DFT results

r2SCAN on HSE06 geometries gives a Se_Si-N_Si pair in diamond cubic elemental silicon (#227) (charge 0, spin 1/2, about C3v symmetry, nucleus: Si with 4 Si at 2.35 to 2.37 Å, 3.75 Å from the atom with the most spin, mean of 6 alike) (remark: the cell is far too small for this state; sensitive to the k-mesh) a Voronoi spin population of the atom of 0.010 electrons.